Calculated properties

| formula | space group | method | remark | mixing enthalpy with respect to Cmc21 Li2GeO3 and Cmc21 Li2SiO3 [meV/atom] |
|---|---|---|---|---|
| Li4SiGeO6 | Cm | r2SCAN meta-GGA | doubtful: it includes the strain energy of another functional's geometry | 3.044 |